## Ir (Fm3̄m, No. 225), vacancy-mediated jump of one Ti solute atom into an adjacent vacant Ir site, jump vector (0, 0.5, 0.5) in fractional coordinates, jump length 2.72 Å
r²SCAN + a wind-force scattering model results
remark: this method missed its lab check; its sign is often wrong in transition metals
electromigration wind-force coefficient K, Z*_wind × ρ, with j parallel to the jump vector (negative = force in the direction of electron flow): 92 μΩ-cm

## LuSi (Cmcm, No. 63), single Si self-diffusion hop by the vacancy mechanism, jump vector (0, 0, -1) in fractional coordinates, jump length 3.75 Å
PBEsol + a wind-force scattering model results
remark: the same calculation in r2SCAN missed its lab check; its sign is often wrong in transition metals
electromigration wind-force coefficient K, Z*_wind × ρ, with j parallel to the jump vector (negative = force in the direction of electron flow): -95 μΩ-cm

## MoSi₂ (I4/mmm, No. 139), single Si self-diffusion hop by the vacancy mechanism, jump vector (-0.5, -0.5, -0.17) in fractional coordinates, jump length 2.63 Å
r²SCAN + a wind-force scattering model results
remark: this method missed its lab check; the scattering model may not suit this case; may be far off, as the crystal has few carriers; its sign is often wrong in transition metals
electromigration wind-force coefficient K, Z*_wind × ρ, with j parallel to the jump vector (negative = force in the direction of electron flow): 43 μΩ-cm
K (= ρ·Z_wind, j ∥ c, negative along the electron flow): 141 μΩ-cm
wind-force coefficient K, product of the wind effective valence and the resistivity, with current normal to the c axis (negative = pushed with the electron flow): 9 μΩ-cm

## Cu (Fm3̄m, No. 225), vacancy-mediated jump of one Ga solute atom into an adjacent vacant Cu site, jump vector (0, 0.5, 0.5) in fractional coordinates, jump length 2.53 Å
LAK + a wind-force scattering model results
remark: the same calculation in r2SCAN missed its lab check
electromigration wind-force coefficient K, Z*_wind × ρ, with j parallel to the jump vector (negative = force in the direction of electron flow): -198 μΩ-cm

## Ta₂Si (I4/mcm, No. 140), single Ta self-diffusion hop by the vacancy mechanism, jump vector (0.5, 0.17, 0) in fractional coordinates, jump length 3.26 Å
PBEsol + a wind-force scattering model results
remark: the same calculation in r2SCAN missed its lab check; its sign is often wrong in transition metals
electromigration wind-force coefficient K, Z*_wind × ρ, with j parallel to the jump vector (negative = force in the direction of electron flow): -97 μΩ-cm

## AlCu₃ (Pmmn, No. 59), single Cu self-diffusion hop by the vacancy mechanism, 2.56 Å hop between equivalent Cu(4e) sites, fractional vector (-0.5, 0, -0.33), a < b
LAK + a wind-force scattering model results
remark: the same calculation in r2SCAN missed its lab check
electromigration wind-force coefficient K, Z*_wind × ρ, with j parallel to the jump vector (negative = force in the direction of electron flow): -69 μΩ-cm

## RuSi (Pm-3m), jump of one host Si atom into a neighboring Si vacancy, 2.91 Å jump with fractional vector 1, 0, 0
r²SCAN + a wind-force scattering model results
remark: this method missed its lab check; the calculated sign isn't robust; its sign is often wrong in transition metals
electromigration wind-force coefficient K, Z*_wind × ρ, with j parallel to the jump vector (negative = force in the direction of electron flow): -2 μΩ-cm

## Al (Fm-3m), jump of one solute Rh atom into a neighboring Al vacancy, 2.83 Å jump with fractional vector 0, 0.5, 0.5
RPBE + a wind-force scattering model results
remark: the same calculation in r2SCAN missed its lab check
electromigration wind-force coefficient K, Z*_wind × ρ, with j parallel to the jump vector (negative = force in the direction of electron flow): -522 μΩ-cm

## LuAl₃ (Pm3̄m, No. 221), single Lu self-diffusion hop by the vacancy mechanism, jump vector (1, 0, 0) in fractional coordinates, jump length 4.16 Å
r²SCAN + a wind-force scattering model results
remark: this method missed its lab check; another atom leaves its site on the way; its sign is often wrong in transition metals
electromigration wind-force coefficient K, Z*_wind × ρ, with j parallel to the jump vector (negative = force in the direction of electron flow): -221 μΩ-cm

## HfSi₂ (Cmcm, No. 63), single Si self-diffusion hop by the vacancy mechanism, 2.58 Å hop between symmetry-equivalent Si sites (Wyckoff 4c, shortest bond Si–Si 2.58 Å), jump vector (-0.5, 0, -0.5) in fractional coordinates
PBEsol + a wind-force scattering model results
remark: the same calculation in r2SCAN missed its lab check; its sign is often wrong in transition metals
electromigration wind-force coefficient K, Z*_wind × ρ, with j parallel to the jump vector (negative = force in the direction of electron flow): -141 μΩ-cm

## Ru (P6₃/mmc, No. 194), vacancy-mediated jump of one Mo solute atom into an adjacent vacant Ru site, jump vector (0.33, 0.67, 0.5) in fractional coordinates, jump length 2.64 Å
PBEsol + a wind-force scattering model results
remark: the same calculation in r2SCAN missed its lab check; its sign is often wrong in transition metals
electromigration wind-force coefficient K, Z*_wind × ρ, with j parallel to the jump vector (negative = force in the direction of electron flow): 146 μΩ-cm

## ZrAl₃ (Pm3̄m, No. 221), single Zr self-diffusion hop by the vacancy mechanism, jump vector (1, 0, 0) in fractional coordinates, jump length 4.09 Å
RPBE + a wind-force scattering model results
remark: the same calculation in r2SCAN missed its lab check; may depend on the cell's size; another atom leaves its site on the way; its sign is often wrong in transition metals
electromigration wind-force coefficient K, Z*_wind × ρ, with j parallel to the jump vector (negative = force in the direction of electron flow): -461 μΩ-cm

## Ru2Al3 (I4/mmm), jump of one host Ru atom into a neighboring Ru vacancy, 3.08 Å jump with fractional vector 0, -1, 0
LAK + a wind-force scattering model results
remark: the same calculation in r2SCAN missed its lab check; its sign is often wrong in transition metals
electromigration wind-force coefficient K, Z*_wind × ρ, with j parallel to the jump vector (negative = force in the direction of electron flow): -583 μΩ-cm

## Mo (Im3̄m, No. 229), vacancy-mediated jump of one Ru solute atom into an adjacent vacant Mo site, jump vector (0.5, 0.5, 0.5) in fractional coordinates, jump length 2.73 Å
PBEsol + a wind-force scattering model results
remark: the same calculation in r2SCAN missed its lab check; its sign is often wrong in transition metals
electromigration wind-force coefficient K, Z*_wind × ρ, with j parallel to the jump vector (negative = force in the direction of electron flow): -140 μΩ-cm

## Al2Y (Fd-3m), jump of one host Y atom into a neighboring Y vacancy, 3.4 Å jump with fractional vector -0.25, 0.25, 0.25
r²SCAN + a wind-force scattering model results
remark: this method missed its lab check; its sign is often wrong in transition metals
electromigration wind-force coefficient K, Z*_wind × ρ, with j parallel to the jump vector (negative = force in the direction of electron flow): -310 μΩ-cm

## AlRu (Pm3̄m, No. 221), single Ru self-diffusion hop by the vacancy mechanism, jump vector (1, 0, 0) in fractional coordinates, jump length 2.98 Å
PBEsol + a wind-force scattering model results
remark: the same calculation in r2SCAN missed its lab check; its sign is often wrong in transition metals
electromigration wind-force coefficient K, Z*_wind × ρ, with j parallel to the jump vector (negative = force in the direction of electron flow): -139 μΩ-cm

## AlNb₃ (Pm3̄n, No. 223), single Nb self-diffusion hop by the vacancy mechanism, jump vector (0.5, 0, 0) in fractional coordinates, jump length 2.59 Å
LAK + a wind-force scattering model results
remark: the same calculation in r2SCAN missed its lab check; the lattice has imaginary phonons in one or more functionals; the calculated sign isn't robust; its sign is often wrong in transition metals
electromigration wind-force coefficient K, Z*_wind × ρ, with j parallel to the jump vector (negative = force in the direction of electron flow): -55 μΩ-cm

## WAl₅ (P6₃22, No. 182), single Al self-diffusion hop by the vacancy mechanism, Al(6g) → equivalent site, jump length 2.79 Å, fractional displacement (0.33, 0.66, 0)
RPBE + a wind-force scattering model results
remark: the same calculation in r2SCAN missed its lab check; the scattering model may not suit this case; its sign is often wrong in transition metals
electromigration wind-force coefficient K, Z*_wind × ρ, with j parallel to the jump vector (negative = force in the direction of electron flow): -31 μΩ-cm

## Rh₂Si (Pnma, No. 62), single Si self-diffusion hop by the vacancy mechanism, jump vector (-0.5, 0, -0.29) in fractional coordinates, jump length 3.46 Å
PBEsol + a wind-force scattering model results
remark: the same calculation in r2SCAN missed its lab check; its sign is often wrong in transition metals
electromigration wind-force coefficient K, Z*_wind × ρ, with j parallel to the jump vector (negative = force in the direction of electron flow): 146 μΩ-cm

## Ta (Im3̄m, No. 229), vacancy-mediated jump of one Ag solute atom into an adjacent vacant Ta site, jump vector (0.5, 0.5, 0.5) in fractional coordinates, jump length 2.86 Å
PBEsol + a wind-force scattering model results
remark: the same calculation in r2SCAN missed its lab check; the calculated sign isn't robust; its sign is often wrong in transition metals
electromigration wind-force coefficient K, Z*_wind × ρ, with j parallel to the jump vector (negative = force in the direction of electron flow): 40 μΩ-cm

## Al3Ir (P63/mmc), jump of one host Al atom into a neighboring Al vacancy, 2.64 Å jump with fractional vector 0, 0, 0.34, from the 4f Al site to an equivalent one
LAK + a wind-force scattering model results
remark: the same calculation in r2SCAN missed its lab check; the lattice has imaginary phonons in one or more functionals; the scattering model may not suit this case; its sign is often wrong in transition metals
electromigration wind-force coefficient K, Z*_wind × ρ, with j parallel to the jump vector (negative = force in the direction of electron flow): -313 μΩ-cm

## LaSi₂ (I4₁/amd, No. 141), single La self-diffusion hop by the vacancy mechanism, jump vector (0, -0.5, 0.25) in fractional coordinates, jump length 4.07 Å
PBEsol + a wind-force scattering model results
remark: the same calculation in r2SCAN missed its lab check; its sign is often wrong in transition metals
electromigration wind-force coefficient K, Z*_wind × ρ, with j parallel to the jump vector (negative = force in the direction of electron flow): -142 μΩ-cm

## RhSi (P2₁3, No. 198), single Si self-diffusion hop by the vacancy mechanism, jump vector (0.18, 0.32, 0.5) in fractional coordinates, jump length 2.9 Å
LAK + a wind-force scattering model results
remark: the same calculation in r2SCAN missed its lab check; the scattering model may not suit this case; may be far off, as the crystal has few carriers; its sign is often wrong in transition metals
electromigration wind-force coefficient K, Z*_wind × ρ, with j parallel to the jump vector (negative = force in the direction of electron flow): 76 μΩ-cm

## HfSi (Pnma), jump of one host Si atom into a neighboring Si vacancy, 3.63 Å jump with fractional vector 0.5, 0, -0.22
RPBE + a wind-force scattering model results
remark: the same calculation in r2SCAN missed its lab check; its sign is often wrong in transition metals
electromigration wind-force coefficient K, Z*_wind × ρ, with j parallel to the jump vector (negative = force in the direction of electron flow): 101 μΩ-cm